DFT results

CN$_{2}$Ti$_{3}$ (P-3m1), +1.5% (0001) biaxial strain, out-of-plane dimension fixed | DFT (PBE) | lowest zone-center optical phonon frequency (negative if imaginary) 151.4 cm⁻¹
ordered Si$_{0.5}$Ge$_{0.5}$ (Pmma), +1% (010) biaxial strain | HSEsol | calculated lowest direct bandgap 1.038 eV
Al$_{7}$As$_{2}$N$_{2}$P$_{3}$ (Imm2), [001] axis strained uniaxially by +3% | PET-OMat-S (machine-learned potential) | volume per atom 18 A^3/atom
B6N5As (Amm2) | PBE+D3(BJ) | E$_{form}$ -0.6 eV per atom